DFT results

compound & symmetry & theory & remark & result \\
\hline
NdH2Br & R-3m & HSE & 4f levels left out & calculated energy band gap 2.49 eV \\
AlCr4Nb & #216 & r²SCAN & - & Nb 4d partial density of states at the Fermi level per eV per Nb atom 0.14; Cr 3d partial density of states at the Fermi level per eV per Cr atom 0.53; Al 3p partial density of states at the Fermi level per eV per Al atom 0.048 \\
BeNNa & #64 & r²SCAN & - & heat of formation -0.75 eV atom⁻¹ \\
BaSrPdAu & Amm2 & r²SCAN & - & g(EF) 0.44 per eV per atom \\
La8NS3Se4 & #166 & r²SCAN+rVV10 & - & interband contribution to ε2 at 3 eV 2.8; interband contribution to ε2 at 5 eV 5.9 \\
BiCl6CrCs & #5 & r²SCAN+U+rVV10 shifted to the HSE06 gap & - & refractive index in the long-wavelength limit 1.73; electronic contribution to the dielectric constant 3.01; refractive index n (λ = 589 nm) 1.77; long-wavelength refractive-index anisotropy 0.042; birefringence at 589 nm 0.048; Abbe value 30 \\
Sb2SiV4 & #140 & r²SCAN with spin–orbit coupling & - & MAE density -1.65 MJ/m³; magnetocrystalline energy -0.31 meV per magnetic atom \\
NiPPd5 & #123 & r²SCAN & - & max. atomic-sphere spin moment ms 1.36 Bohr magnetons \\
Ba2F8Sc & #12 & HSE & - & calculated lowest direct bandgap 2.08 eV \\
Sc5Ir4Ga & P4/mmm & r²SCAN & - & optical reflectivity R at 450 nm 39 %; optical reflectivity R at 550 nm 51 %; optical reflectivity R at 633 nm 61 %; optical reflectivity R at 650 nm 63 % \\
O14P5Yb & #15 & r²SCAN & - & electron effective mass mn* (density of states) 18 m₀; conduction band effective density of states Nc at 300 K 1.9e+21 cm⁻³; gap to the next-higher conduction band in the same spin channel 0.00 eV; energy offset to the CBM of the other spin channel 4.94 eV; density of states effective mass of holes 15 m₀; VB effective density of states at 300 K 1.5e+21 cm⁻³ \\
Nb7Au & P4/mmm & r²SCAN & - & Nb 4d partial density of states at the Fermi level per eV per Nb atom 0.81; Au 5d partial density of states at the Fermi level per eV per Au atom 0.18 \\
Er5Sb3 & #193 & r²SCAN+rVV10 & - & ρ × λ (worst axis) 31.9 ×10⁻¹⁶ Ω m²; spin polarisation of the current 11 % \\
LiGaPo2 & I-42d & r²SCAN+rVV10 & - & heat of formation -0.48 eV atom⁻¹ \\
Ca3S7Sn2 & #46 & r²SCAN+rVV10 & - & average Bader charge of Ca 1.56 e; average Bader charge of Sn 1.59 e; average Bader charge of S -1.12 e \\
Sb2ScY2Zr & #71 & r²SCAN+rVV10 & - & avg. Bader vol. (Y) 18.3 Å^3; avg. Bader vol. (Sc) 14.0 Å^3; avg. Bader vol. (Zr) 24.3 Å^3; avg. Bader vol. (Sb) 39.0 Å^3 \\
Y5Mg5Fe4Al12Si6 & P4/mmm & r²SCAN & - & Y 4d partial density of states at the Fermi level per eV per Y atom 0.49; Fe 3d partial density of states at the Fermi level per eV per Fe atom 0.69; Al 3p partial density of states at the Fermi level per eV per Al atom 0.25; Si 3p partial density of states at the Fermi level per eV per Si atom 0.19 \\
C12H5N5O2S6 & #2 & r²SCAN+rVV10 shifted to the HSE06 gap & - & refractive index at 589 nm nearly normal to the bc plane 1.38; refractive index at 589 nm at 34° to the c axis 2.33; refractive index for 589 nm light polarised at an angle of 21° to the b-axis 3.09 \\
Rb2NaZn2H5C4O14 & #14 & r²SCAN+rVV10 shifted to the HSE06 gap & - & refractive index nb at 589 nm 1.53; refractive index (589 nm, nearly ⊥ ab plane) 1.64; real part of the refractive index at 589 nm with the electric field 5° off the a axis 1.65 \\
AgO8ScSe2 & #148 & r²SCAN & - & cell volume per atom 13.3 Å³/atom \\
HgAsP & P-1 & r²SCAN+rVV10 & - & absorption cross section per unit volume of a small sphere in water from 400 to 700 nm 11 μm²/μm³; absorption cross section per unit volume of a small sphere in water from 700 to 1350 nm 9.3 μm²/μm³ \\
Pd8GaAl2 & Immm & r²SCAN & - & ρ × λ (worst axis) 19.9 ×10⁻¹⁶ Ω m² \\
GeLiMgPt & #216 & r²SCAN & - & bare Drude plasma energy 6.44 eV; energy of the lowest-lying plasmon 2.11 eV; spectral width of the transmission window above the plasmon 0.00 eV; Q_LSP (−ε′/ε″) at 633 nm 0.97; αs (opaque sample) 38 %; fraction of daylight transmitted by a 10-nm-thick film 75 % \\
Rb2USnS4 & P2/m & r²SCAN+rVV10 & - & b-axis hole effective mass 0.76 m₀ \\